Ta2C (tantalum hemicarbide) (Pnma, orthorhombic)
functional: PBEsol
calculated band gap: 0.00 eV
expt.: Ta2C (hexagonal): band gap 0 eV (metallic, no gap)

Ba2Mg6Si2Ge (Amm2, orthorhombic)
functional: HSE06
calculated band gap: 0.00 eV

K2MnCl4Br2 (I4/mmm), +1.2% uniaxial strain along [001]
functional: HSE06
calculated band gap: 1.34 eV

BaPbTa2O6 (barium lead tantalum oxide) (P4/mmm, tetragonal), (001) biaxial strain, ε = +1%
functional: WC
calculated band gap: 0.00 eV

ordered Sc2S0.5Se2.5 (C2/m, monoclinic)
functional: PBEsol
calculated band gap: 0.00 eV

Ti3Ag2 (I4/mmm)
functional: HISS
calculated band gap: 0.00 eV

TaTi3C2Si2 (Pmm2, orthorhombic)
functional: MS0
calculated band gap: 0.00 eV

intermetallic IrRu7 (Fm-3m, cubic), with the lattice vectors of IrNi7
functional: optB88-vdW
calculated band gap: 0.00 eV

Sc2Ta2BC2 (P1, triclinic), with the lattice vectors of Sc2Mo2BC2
functional: HSE06
calculated band gap: 0.00 eV

Ti3Ru3IrPt2Sn3 (Imm2, orthorhombic), +1.5% [100] uniaxial strain
functional: HSE06
calculated band gap: 0.00 eV

Si2CGe (Pmc21), -1.5% biaxial strain in the (100) plane
functional: HSE12s
calculated band gap: 0.00 eV

Ag7Cd (Fm-3m), on the lattice of Ag7In
functional: N12-SX
calculated band gap: 0.00 eV

MnCoNiAu6 (Cm)
functional: HSE06
calculated band gap: 0.00 eV

HfS3 (P21/m)
functional: PBEsol
calculated band gap: 0.94 eV
expt.: optical gap 2.8 eV (ZrSe3 type, optical absorption)

GaAlSe3 (Cmc21)
functional: r2SCAN+D3(BJ)
calculated band gap: 2.17 eV

ScIn2SiS2 (C2/c, monoclinic), at 1 GPa
functional: PBEsol
calculated band gap: 0.00 eV

orthorhombic copper zinc silicon selenide
functional: HSE06
calculated band gap: 1.72 eV
expt.: band gap 2.2 eV (wurtz-stannite, 300 K, indirect)

Ga3Al2P2Sb3 (I-4m2, tetragonal)
functional: revPBE0
calculated band gap: 1.59 eV

intermetallic Ru4NiAl5 (C2/m, monoclinic), +1.5% [010] uniaxial strain
functional: r2SCAN+rVV10
calculated band gap: 0.00 eV

NbSn2Se6 (niobium tin selenide) (C2/m, monoclinic), at 1.5 GPa
functional: r2SCAN+D3(BJ)
calculated band gap: 0.00 eV

Cs3AsO2S2 (Imm2, orthorhombic)
functional: DSH
calculated band gap: 5.60 eV

intermetallic Y2ScMo9 (R-3m, rhombohedral)
functional: PBEsol
calculated band gap: 0.00 eV

Pd3Cu2AgIn2 (R3m)
functional: HISS
calculated band gap: 0.00 eV

Zr4MoGa (P4/mcc)
functional: HSE06
calculated band gap: 0.00 eV

HNiOCl (Cm), spins 120° spiral
functional: HSE06
calculated band gap: 4.63 eV

ordered Hf0.5Ti0.5Au (C2/m, monoclinic), +2.4% [100] uniaxial strain
functional: PBEsol+DMFT
calculated band gap: 0.00 eV

Nb3VC3 (R3m)
functional: PBEsol
calculated band gap: 0.00 eV

Ba2OsN2 (I4/mmm)
functional: PBEsol
remark: doubtful: the gap is so narrow that the bands may be crossed or inverted
calculated band gap: 0.08 eV

intermetallic Pt5Cu (Cmmm, orthorhombic)
functional: LDA
calculated band gap: 0.00 eV

cinnabar-type mercury selenide, +3.6% shear deformation between [11-20] and [1-100]
functional: evGW@r2SCAN
calculated band gap: 1.68 eV
expt.: unstrained HgSe (F-43m): band gap 0.0 eV (zero-gap material)

Sn4Ge2STe5 (P3m1)
functional: HSE06
calculated band gap: 0.50 eV

Ga3Al3As4Sb2 (P3m1, trigonal)
functional: r2SCAN
calculated band gap: 0.16 eV